Simulation summary

Compound, System, Method, Cl 3p contribution to the hole orbital after ionisation without geometry relaxation [%], Pt 5d contribution to the hole orbital after ionisation without geometry relaxation [%], C 2p contribution to the hole orbital after ionisation without geometry relaxation [%], Root-mean-square (RMS) radius of the orbital from which the electron is removed in vertical ionization [Å]
gaseous PtCl2(cod), "name: dichloro(1,5-cyclooctadiene)platinum", ωB97M-V//ωB97X-D3(BJ), 61, 32, 4, 2.0